Computed values

Task: estimate the PBEsol + Boltzmann transport with a constant mean free path result for half-Heusler BiAuCa (structure optimized with r2SCAN) (remark: not checked against measurements; without dispersion, so weakly bound layers or chains may lie too far apart).
Answer: transverse orbital magnetoresistance Δρ/ρ (averaged over three axes, with field times mean free path at 100 T nm) 3.9 %, transverse orbital magnetoresistance Δρ/ρ (averaged over three axes, with field times mean free path at 1000 T nm) 160 %, longitudinal orbital magnetoresistance Δρ/ρ (averaged over three axes, with field times mean free path at 100 T nm) 3.9 % and longitudinal orbital magnetoresistance Δρ/ρ (averaged over three axes, with field times mean free path at 1000 T nm) 95 %

Task: estimate the r2SCAN + SOC + Boltzmann transport with a constant mean free path result for BaCuSn$_{2}$ intermetallic in Cmcm (relaxed using the r2SCAN functional, c the shortest axis and b the longest) (remark: not checked against measurements).
Answer: transverse orbital magnetoresistance Δρ/ρ (averaged over three axes, with field times mean free path at 100 T nm) 3.2 %, transverse orbital magnetoresistance Δρ/ρ (averaged over three axes, with field times mean free path at 1000 T nm) 82 %, longitudinal orbital magnetoresistance Δρ/ρ (averaged over three axes, with field times mean free path at 100 T nm) 1.3 % and longitudinal orbital magnetoresistance Δρ/ρ (averaged over three axes, with field times mean free path at 1000 T nm) 17 %

Task: estimate the PBEsol + Boltzmann transport with a constant mean free path result for SrIn$_{4}$ intermetallic in C2/m (relaxed using the r2SCAN functional, b the shortest axis and a the longest) (remark: not checked against measurements).
Answer: transverse orbital magnetoresistance Δρ/ρ (averaged over three axes, with field times mean free path at 100 T nm) 4.7 %, transverse orbital magnetoresistance Δρ/ρ (averaged over three axes, with field times mean free path at 1000 T nm) 96 %, longitudinal orbital magnetoresistance Δρ/ρ (averaged over three axes, with field times mean free path at 100 T nm) 2.4 % and longitudinal orbital magnetoresistance Δρ/ρ (averaged over three axes, with field times mean free path at 1000 T nm) 40 %

Task: estimate the HSE06 + Boltzmann transport with a constant mean free path result for rock-salt mercury telluride in Fm$\bar{3}$m (structure optimized with r2SCAN) (remark: not checked against measurements; without dispersion, so weakly bound layers or chains may lie too far apart; the lattice has imaginary phonons at 295 K in one or more functionals).
Answer: transverse orbital magnetoresistance Δρ/ρ (averaged over three axes, with field times mean free path at 100 T nm) 1.2 %, transverse orbital magnetoresistance Δρ/ρ (averaged over three axes, with field times mean free path at 1000 T nm) 50 %, longitudinal orbital magnetoresistance Δρ/ρ (averaged over three axes, with field times mean free path at 100 T nm) 0.41 % and longitudinal orbital magnetoresistance Δρ/ρ (averaged over three axes, with field times mean free path at 1000 T nm) 6.6 %

Q: What does r2SCAN + Boltzmann transport with a constant mean free path give for D8m pentatungsten trisilicide (structure optimized with r2SCAN) (remark: not checked against measurements)?
A: The transverse orbital magnetoresistance Δρ/ρ (averaged over three axes, with field times mean free path at 100 T nm) is 2.1 %, the transverse orbital magnetoresistance Δρ/ρ (averaged over three axes, with field times mean free path at 1000 T nm) is 53 %, the longitudinal orbital magnetoresistance Δρ/ρ (averaged over three axes, with field times mean free path at 100 T nm) is 0.73 % and the longitudinal orbital magnetoresistance Δρ/ρ (averaged over three axes, with field times mean free path at 1000 T nm) is 12 %.

Q: What does PBEsol + Boltzmann transport with a constant mean free path give for BaNi$_{2}$Al$_{9}$ intermetallic in P6/mmm (structure optimized with r2SCAN) (remark: not checked against measurements)?
A: The transverse orbital magnetoresistance Δρ/ρ (averaged over three axes, with field times mean free path at 100 T nm) is 2.8 %, the transverse orbital magnetoresistance Δρ/ρ (averaged over three axes, with field times mean free path at 1000 T nm) is 57 %, the longitudinal orbital magnetoresistance Δρ/ρ (averaged over three axes, with field times mean free path at 100 T nm) is 1.3 % and the longitudinal orbital magnetoresistance Δρ/ρ (averaged over three axes, with field times mean free path at 1000 T nm) is 21 %.

Task: estimate the HSE06 + Boltzmann transport with a constant mean free path result for alpha-tantalum hemicarbide (structure optimized with r2SCAN) (remark: not checked against measurements).
Answer: transverse orbital magnetoresistance Δρ/ρ (averaged over three axes, with field times mean free path at 100 T nm) 1.7 %, transverse orbital magnetoresistance Δρ/ρ (averaged over three axes, with field times mean free path at 1000 T nm) 72 %, longitudinal orbital magnetoresistance Δρ/ρ (averaged over three axes, with field times mean free path at 100 T nm) 1.2 % and longitudinal orbital magnetoresistance Δρ/ρ (averaged over three axes, with field times mean free path at 1000 T nm) 40 %

Task: estimate the r2SCAN + SOC + Boltzmann transport with a constant mean free path result for the hafnium beryllium silicide HfBeSi in P6$_{3}$/mmc (structure optimized with r2SCAN) (remark: not checked against measurements).
Answer: transverse orbital magnetoresistance Δρ/ρ (averaged over three axes, with field times mean free path at 100 T nm) 6.8 %, transverse orbital magnetoresistance Δρ/ρ (averaged over three axes, with field times mean free path at 1000 T nm) 160 %, longitudinal orbital magnetoresistance Δρ/ρ (averaged over three axes, with field times mean free path at 100 T nm) 3.3 % and longitudinal orbital magnetoresistance Δρ/ρ (averaged over three axes, with field times mean free path at 1000 T nm) 41 %

Task: estimate the HSE06 + Boltzmann transport with a constant mean free path result for molybdenum borosilicide (T2) (structure optimized with r2SCAN) (remark: not checked against measurements).
Answer: transverse orbital magnetoresistance Δρ/ρ (averaged over three axes, with field times mean free path at 100 T nm) 4.0 %, transverse orbital magnetoresistance Δρ/ρ (averaged over three axes, with field times mean free path at 1000 T nm) 58 %, longitudinal orbital magnetoresistance Δρ/ρ (averaged over three axes, with field times mean free path at 100 T nm) 1.9 % and longitudinal orbital magnetoresistance Δρ/ρ (averaged over three axes, with field times mean free path at 1000 T nm) 22 %

Q: What does r2SCAN + SOC + Boltzmann transport with a constant mean free path give for the barium niobium oxide Ba$_{2}$Nb$_{5}$O$_{9}$ in P4/mmm (structure optimized with r2SCAN) (remark: not checked against measurements)?
A: The transverse orbital magnetoresistance Δρ/ρ (averaged over three axes, with field times mean free path at 100 T nm) is 0.69 %, the transverse orbital magnetoresistance Δρ/ρ (averaged over three axes, with field times mean free path at 1000 T nm) is 49 %, the longitudinal orbital magnetoresistance Δρ/ρ (averaged over three axes, with field times mean free path at 100 T nm) is 0.036 % and the longitudinal orbital magnetoresistance Δρ/ρ (averaged over three axes, with field times mean free path at 1000 T nm) is 0.45 %.

Q: What does PBEsol + Boltzmann transport with a constant mean free path give for Ca$_{2}$Cu intermetallic in Pnma (r2SCAN-optimized geometry with lattice parameters b < a < c) (remark: not checked against measurements; without dispersion, so weakly bound layers or chains may lie too far apart)?
A: The transverse orbital magnetoresistance Δρ/ρ (averaged over three axes, with field times mean free path at 100 T nm) is 4.2 %, the transverse orbital magnetoresistance Δρ/ρ (averaged over three axes, with field times mean free path at 1000 T nm) is 93 %, the longitudinal orbital magnetoresistance Δρ/ρ (averaged over three axes, with field times mean free path at 100 T nm) is 1.5 % and the longitudinal orbital magnetoresistance Δρ/ρ (averaged over three axes, with field times mean free path at 1000 T nm) is 29 %.

Task: estimate the PBEsol + Boltzmann transport with a constant mean free path result for Heusler Au2ZrIn in Fm-3m (r2SCAN structure) (remark: not checked against measurements).
Answer: transverse orbital magnetoresistance Δρ/ρ (averaged over three axes, with field times mean free path at 100 T nm) 0.37 %, transverse orbital magnetoresistance Δρ/ρ (averaged over three axes, with field times mean free path at 1000 T nm) 8.6 %, longitudinal orbital magnetoresistance Δρ/ρ (averaged over three axes, with field times mean free path at 100 T nm) 0.35 % and longitudinal orbital magnetoresistance Δρ/ρ (averaged over three axes, with field times mean free path at 1000 T nm) 7.6 %

Q: What does PBEsol + Boltzmann transport with a constant mean free path give for the niobium nickel boride NbNiB in Cmcm (relaxed using the r2SCAN functional, c the shortest axis and b the longest) (remark: not checked against measurements)?
A: The transverse orbital magnetoresistance Δρ/ρ (averaged over three axes, with field times mean free path at 100 T nm) is 1.4 %, the transverse orbital magnetoresistance Δρ/ρ (averaged over three axes, with field times mean free path at 1000 T nm) is 45 %, the longitudinal orbital magnetoresistance Δρ/ρ (averaged over three axes, with field times mean free path at 100 T nm) is 0.52 % and the longitudinal orbital magnetoresistance Δρ/ρ (averaged over three axes, with field times mean free path at 1000 T nm) is 11 %.

Q: What does PBEsol + Boltzmann transport with a constant mean free path give for LaB2C2 in P4/mbm (r2SCAN structure) (remark: not checked against measurements)?
A: The transverse orbital magnetoresistance Δρ/ρ (averaged over three axes, with field times mean free path at 100 T nm) is 0.46 %, the transverse orbital magnetoresistance Δρ/ρ (averaged over three axes, with field times mean free path at 1000 T nm) is 15 %, the longitudinal orbital magnetoresistance Δρ/ρ (averaged over three axes, with field times mean free path at 100 T nm) is 0.078 % and the longitudinal orbital magnetoresistance Δρ/ρ (averaged over three axes, with field times mean free path at 1000 T nm) is 3.0 %.

Task: estimate the r2SCAN + SOC + Boltzmann transport with a constant mean free path result for the palladium boride Pd$_{5}$B$_{2}$ in C2/c (relaxed using the r2SCAN functional, b the shortest axis and a the longest) (remark: not checked against measurements).
Answer: transverse orbital magnetoresistance Δρ/ρ (averaged over three axes, with field times mean free path at 100 T nm) 2.4 %, transverse orbital magnetoresistance Δρ/ρ (averaged over three axes, with field times mean free path at 1000 T nm) 57 %, longitudinal orbital magnetoresistance Δρ/ρ (averaged over three axes, with field times mean free path at 100 T nm) 1.1 % and longitudinal orbital magnetoresistance Δρ/ρ (averaged over three axes, with field times mean free path at 1000 T nm) 24 %

Task: estimate the r2SCAN + SOC + Boltzmann transport with a constant mean free path result for A15 Mo$_{3}$Ge (structure optimized with r2SCAN) (remark: not checked against measurements).
Answer: transverse orbital magnetoresistance Δρ/ρ (averaged over three axes, with field times mean free path at 100 T nm) 2.0 %, transverse orbital magnetoresistance Δρ/ρ (averaged over three axes, with field times mean free path at 1000 T nm) 37 %, longitudinal orbital magnetoresistance Δρ/ρ (averaged over three axes, with field times mean free path at 100 T nm) 0.23 % and longitudinal orbital magnetoresistance Δρ/ρ (averaged over three axes, with field times mean free path at 1000 T nm) 2.7 %